Crystal	Space group	System	Theory	NH₃ adsorption energy at a metal or metalloid cation site [eV]
Ti2O3	Immm	(103) surface, on: cation	r2SCAN+U	-1.05